First-principles data

compound & symmetry & system & method & V_Mg hopping barrier E_mig for the easiest percolating pathway at the HSE06 level [eV] \\
\hline
Sr2MgCl6 & P-3, no. 147 & ion: Mg, by: vacancy, directions: 1 & a search for hops corrected in HSE06 (with a learned potential, which alone relaxed some or all structures) & 0.63 \\